DFT results

We ran r2SCAN meta-GGA on an O atom (bonded to 4 Zn; 3.59 Å from the defect) at an O vacancy (charge 0; the missing O was bonded to 2 In and 2 Zn; nearest metals In at 1.5 Å, In at 2.0 Å, Zn at 2.5 Å, Zn at 2.9 Å and Zn at 3.0 Å) in a-InZnO (In:Zn = 1:3) (remark: not checked against measurements; a learned potential made the glass; includes a lasting rearrangement of the glass; with the core hole its sign may differ) and found that its initial-state O 1s binding-energy shift (relative to its element's mean in the defect-free film) is -0.01 eV and its initial-state O 1s binding-energy shift (relative to the same atom without the defect) is 0.00 eV.
We ran RPBE//r²SCAN+rVV10 on the etch step (*Si)2(*SiH)SiBr + Br2(g) → (*Si)2SiBr2 + *SiHBr (Br2 breaking the Si-Si dimer bond) on Si(100)-(2×1), with one H on each dimer atom (1.18 nm² cell) (remark: r2SCAN+rVV10 missed its lab check on barriers; a lower path may exist; for an etchant aimed at that atom, though a free one may go elsewhere; the molecule's second half may instead land elsewhere or escape) and found that its reverse barrier is 1.85 eV.
When the reaction SiH3Cl* → SiH3* + Cl* on Co/Si-terminated CoSi(100) precovered with 8.5 Cl per nm² (1.17 nm² cell) is calculated with optB88-vdW//rev-vdW-DF2 (remark: not checked against measurements; the surface itself rearranges; an adsorbed state may be short-lived; the layer rearranges into a higher form than its reference, and a lower one may exist), the reaction energy (each species adsorbed separately) is 1.59 eV.
We ran HISS on interstitial Zn atom in the vicinity of the a-Al2O3/a-InGaZn4O7 interface (5.5 Å into the amorphous Al2O3 from interface 1, bonded to 4 O at charge +2, Fermi level at the VBM of amorphous InGaZn4O7, against hcp Zn) (remark: one site in one model; includes a wider rearrangement of the stack; the defect moves or rebonds away from this site; not converged with the cell's size; a hybrid's energy for a metal is a doubtful reference; not checked against measurements) and found that its formation energy (charge +2) is -6.10 eV.
We ran r²SCAN on r²SCAN+rVV10 geometries on a C atom (in C10H10LaO3; bonded to H and 2 C; C-C 1.38 to 1.42 Å) of the adsorbed product of the step O-La(C5H5)2* + O3 → O-La(C5H5)(C5H5O3)* (earlier: LaCp3 binds at O-H and loses Cp as CpH) on α-cristobalite SiO2(101) with 4.9 single silanols per nm² (coverage 0.61 per nm²) (remark: the product may have lower forms) and found that its Bader charge of C (ground state) is -0.09 e.
We ran optB86b-vdW on the SnSSe-on-SnS2 bilayer, with the SnSSe layer ordered S-Sn-Se upward, going from AbC AbC to AbC BcA stacking by sliding (stacking listed bottom to top, anions in uppercase, layers strained to a common in-plane lattice constant) (remark: not checked against measurements; sensitive to the choice of valence shells) and found that its interlayer binding energy (in AbC AbC stacking) is 20.33 meV/Å², its sliding barrier (out of AbC AbC stacking) is 29.30 meV per unit cell, its sliding barrier per area (out of AbC AbC stacking) is 2.460 meV/Å², its sliding barrier (out of AbC BcA stacking) is 9.50 meV per unit cell and its peak interlayer shear stress (out of AbC AbC stacking) is 500 MPa.
When the band of the torsion of CH3 bonded to three Ru (mixed with the rock of CH3 bonded to three Ru; one mode per cell) at the reacting site after the step SiMe3* → SiMe2* + Me* (earlier: SiMe3(NMe2) dissociates at its bond to NMe2) on adsorbate-free Ru(0001) (lateral cell size 1.0 nm²) is calculated with rev-vdW-DF2 (remark: not checked against measurements; the product may have lower forms), the infrared intensity (per cell, field normal to the surface) is 0.0 km/mol.
When (La, Sc) co-substituted perovskite CaTiO3 (1 La on Ca sites and 1 Sc on Ti sites per 8 formula units) (one special quasirandom structure, stress-free, space group P1, pseudo-cubic axes ordered a ≤ b ≤ c) is calculated with r²SCAN+rVV10 (remark: not checked against measurements), the lattice constant a is 3.835 Å, the lattice constant b is 3.846 Å, the lattice constant c is 3.848 Å and the volume per formula unit is 56.76 Å³.
When the elementary step SiH2Cl2* → SiH2Cl* + Cl* on TaSi2(10-12) (Si termination) with CH3 pre-adsorbed at 7.9 per nm² (simulation cell of 1.53 nm² in the surface plane) is calculated with harmonic transition-state theory on RPBE//rev-vdW-DF2 (remark: the layer has a lower arrangement that the search missed; the surface itself rearranges; the layer rearranges into a higher form than its reference, and a lower one may exist; the barrier may be far too high, as the top wasn't joined to the reactant; no saddle, as the path falls straight to the products; further bonds break past the saddle), the log10 of the reaction probability per collision from the gas (300 °C, if the layer doesn't block it) is -36.4.
When the ligand transfer F* + SnCl4 → Cl* + SnFCl3, which hands Cl to a top Zn atom (originally bonded to 5 F) on (110) facet of ZnF2 (lateral cell area of 1.65 nm²) is calculated with RPBE//r²SCAN+rVV10 (remark: not checked against measurements), the adsorption energy before reaction (negative if bound) is 0.43 eV, the reaction energy (from the separated reactants to the adsorbed products, before desorption) is 0.53 eV and the reaction energy (from the separated reactants to the separated products, in the surface's lowest form found) is 0.22 eV.
We ran HSE06 hybrid DFT on a Mg(Hf)-Sc(Hf) pair in monoclinic hafnium oxide (P21/c) (charge 0, spin 1/2, about C1 symmetry, nucleus: Hf with 7 O at 2.03 to 2.30 Å, 2.3 Å from the atom with the most spin) (remark: the isotropic part lacks core polarization) and found that its principal ¹⁷⁷Hf hyperfine value (smallest in size) is -4.32 MHz, its principal ¹⁷⁷Hf hyperfine value (middle in size) is -6.16 MHz and its principal ¹⁷⁷Hf hyperfine value (largest in size) is -6.46 MHz.
When the reaction Si2H6* → 2 SiH3* on Si-terminated tetragonal WSi2(112) precovered with 14.5 Si per nm² (simulation cell of 1.24 nm² in the surface plane) is calculated with harmonic transition-state theory on rev-vdW-DF2 (remark: this method missed its lab check on clean surfaces' barriers; the surface itself rearranges; the layer rearranges into a lower form than its reference; the search may have missed a lower arrangement of the layer), the log10 of the backward rate constant in s⁻¹ (300 °C, per site at unit coverages) is -11.1.
We ran DFT (PBEsol) on Co (cobalt) (Fm-3m) (pure shear stress on the (111) plane in the [11-2] direction) (remark: past the first instability in PBEsol) and found that its strain normal to the plane (at 10.5% shear strain) is 0.3 %, its strain normal to the plane (at 12.2% shear strain) is 0.3 %, its strain normal to the plane (at 14% shear strain) is 0.3 %, its strain normal to the plane (at 15.7% shear strain) is 0.4 %, its strain normal to the plane (at 17.5% shear strain) is 0.4 % and its strain normal to the plane (at 21% shear strain) is 0.4 %.
When an O atom (bonded to 1 Ga and 3 Zn; 2.44 Å from the defect) at an O vacancy with one H 2.4 Å away (charge -1; as H on metal; the missing O was bonded to 3 In and 1 Ga; the metals nearest to the vacant site are Ga at 1.4 Å, In at 1.9 Å, In at 2.1 Å, In at 2.5 Å and Ga at 3.4 Å) in amorphous InGaZnO4 is calculated with r2SCAN meta-GGA (remark: such values missed their lab check; a learned potential made the glass; it may ionize in a larger cell; metals trap two of the electrons, and in HSE06 such forms are almost never as stable as charge +1), the quadrupole coupling C_Q of ¹⁷O is -3.29 MHz and the field-gradient asymmetry η is 0.23.
We ran r2SCAN meta-GGA on an O atom (bonded to 2 Ga and 1 Zn; 2.67 Å from the defect) at an O vacancy with one H 4.0 Å away (charge +1; as H on metal; the missing O was bonded to 3 Ga; the metals nearest to the vacant site are Ga at 1.7 Å, Ga at 2.1 Å, Ga at 2.4 Å, Ga at 3.0 Å and Ga at 3.4 Å) in a-GaZnO (Ga:Zn = 5:1) (remark: not checked against measurements; a learned potential made the glass; includes a lasting rearrangement of the glass; without the cell's charged background, about 0.2 eV higher per unit of positive charge; with the core hole its sign may differ) and found that its initial-state O 1s binding-energy shift (relative to its element's mean in the defect-free film) is 0.07 eV and its initial-state O 1s binding-energy shift (relative to the same atom without the defect) is 0.01 eV.
We ran rev-vdW-DF2//r²SCAN+rVV10 on the reaction H(surface) + HCl(g) → Cl(surface) + H2(g) on Ge(111), H-capped at every top Ge atom, with Cl in place of 0.8 H per nm² (lateral cell area of 1.25 nm²) (remark: r2SCAN+rVV10 missed its lab check on metals) and found that its mean reaction energy (from zero up to this coverage) is -0.78 eV.